We ran r2SCAN with semicore states on an O atom (bonded to 3 In and 1 Zn at 2.05 to 2.34 Å) in a-InGaZnO4 obtained at a quenching rate of 270 K ps⁻¹ (sample 7, generated by quenching, no defect introduced) (remark: such values missed their lab check; a learned potential made the glass) and found that its oxygen-17 quadrupolar coupling C_Q is 2.12 MHz.
We ran DFT (r2SCAN) on an O atom (bonded to 2 In, 1 Ga and 1 Zn; 2.71 Å from the defect) at an O vacancy holding one H (charge +1; as H on metal; the missing O was bonded to 2 Ga and 1 Zn; nearest metals Ga at 1.8 Å, Zn at 2.1 Å, Ga at 2.3 Å, Zn at 2.9 Å and In at 3.2 Å) in amorphous In-Ga-Zn-O (In:Ga:Zn = 2:1:2) (remark: such values missed their lab check; a learned potential made the glass) and found that its oxygen-17 quadrupolar coupling C_Q is -2.56 MHz and its electric field gradient asymmetry parameter is 0.64.
When an O atom (bonded to 1 In, 1 Ga and 1 Zn; 3.42 Å from the defect) at an O vacancy holding two H (charge +2; as one H on metal and a hydroxyl; the missing O was bonded to 2 In and 1 Ga; nearest metals In at 2.1 Å, In at 2.4 Å, Ga at 2.4 Å, Ga at 3.2 Å and Zn at 3.5 Å) in amorphous In-Ga-Zn oxide (In:Ga:Zn = 3:1:2) is calculated with LAK on r2SCAN geometries (remark: such values missed their lab check; a learned potential made the glass; the sign means little, as η is near 1), the oxygen-17 quadrupolar coupling C_Q is -3.21 MHz.
When an O atom (bonded to 2 In and 1 Ga; 2.54 Å from the defect) at interstitial H (charge +1; as a hydroxyl; nearest metals In at 2.6 Å, In at 2.7 Å, Ga at 2.8 Å, In at 2.8 Å and Ga at 2.9 Å) in a-InGaO (In:Ga = 1:1) is calculated with HSE06 on r2SCAN geometries (remark: such values missed their lab check; a learned potential made the glass), the oxygen-17 quadrupolar coupling C_Q is 4.10 MHz.
We ran LAK on r2SCAN geometries on an O atom (bonded to 3 Ga at 1.83 to 1.92 Å) in amorphous form of Ga2O3 (sample 2, generated by quenching, no defect introduced) (remark: such values missed their lab check; a learned potential made the glass) and found that its oxygen-17 quadrupolar coupling C_Q is 4.87 MHz.
When an O atom (bonded to 3 In at 2.04 to 2.12 Å) in a-InGaO (In:Ga = 3:1) (sample 3, generated by quenching, no defect introduced) is calculated with HSE06 on r2SCAN geometries (remark: such values missed their lab check; a learned potential made the glass), the oxygen-17 quadrupolar coupling C_Q is 4.50 MHz.
We ran DFT (r2SCAN) on an O atom (bonded to 3 Ga at 1.83 to 2.01 Å) in amorphous In-Ga-Zn-O (In:Ga:Zn = 1:4:1) (sample 2, generated by quenching, no defect introduced) (remark: such values missed their lab check; a learned potential made the glass) and found that its oxygen-17 quadrupolar coupling C_Q is 4.70 MHz and its electric field gradient asymmetry parameter is 0.57.
When an O atom (bonded to 1 In, 1 Ga and 1 Zn; 2.91 Å from the defect) at interstitial H (charge +1; as a hydroxyl; nearest metals Ga at 2.2 Å, Ga at 2.5 Å, Ga at 2.7 Å, In at 2.8 Å and Ga at 3.3 Å) in amorphous In-Ga-Zn oxide (In:Ga:Zn = 2:2:1) is calculated with HSE06 on r2SCAN geometries (remark: such values missed their lab check; a learned potential made the glass), the oxygen-17 quadrupolar coupling C_Q is 5.15 MHz.
We ran LAK on r2SCAN geometries on an O atom (bonded to 1 In and 2 Ga; to 2 In and 2 Ga without the defect; 2.85 Å from the defect) at interstitial H (charge -1; as a hydroxyl; nearest metals In at 2.6 Å, In at 2.7 Å, Ga at 2.9 Å, Ga at 3.0 Å and Ga at 3.2 Å) in a-InGaO (In:Ga = 1:2) (remark: such values missed their lab check; a learned potential made the glass; metals trap two of the electrons, and in HSE06 such forms are almost never as stable as charge +1; includes a lasting rearrangement of the glass) and found that its oxygen-17 quadrupolar coupling C_Q is 4.26 MHz.
When an O atom (bonded to 3 In at 2.04 to 2.23 Å) in amorphous In-Ga-Zn-O (In:Ga:Zn = 10:1:1) (sample 3, generated by quenching, no defect introduced) is calculated with DFT (r2SCAN) (remark: such values missed their lab check; a learned potential made the glass), the oxygen-17 quadrupolar coupling C_Q is -3.31 MHz and the electric field gradient asymmetry parameter is 0.80.
We ran LAK on r2SCAN geometries on an O atom (bonded to 2 Ga and 1 Zn; 3.64 Å from the defect) at an O vacancy (charge +2; the missing O was bonded to 2 In and 1 Zn; nearest metals In at 2.5 Å, In at 2.5 Å, Zn at 2.6 Å, Ga at 2.7 Å and Ga at 3.4 Å) in amorphous In-Ga-Zn-O (In:Ga:Zn = 2:1:1) (remark: such values missed their lab check; a learned potential made the glass) and found that its oxygen-17 quadrupolar coupling C_Q is 4.48 MHz.
We ran HSE06 on r2SCAN geometries on an O atom (bonded to 2 In and 2 Ga; 2.86 Å from the defect) at an O vacancy holding one H (charge -1; as H on metal; the missing O was bonded to 3 In and 1 Ga; nearest metals In at 1.6 Å, In at 1.7 Å, In at 2.5 Å, In at 3.3 Å and In at 3.4 Å) in amorphous In-Ga-Zn oxide (In:Ga:Zn = 4:1:1) (remark: such values missed their lab check; a learned potential made the glass; it may ionize in a larger cell; metals trap two of the electrons, and in HSE06 such forms are almost never as stable as charge +1) and found that its oxygen-17 quadrupolar coupling C_Q is 3.97 MHz.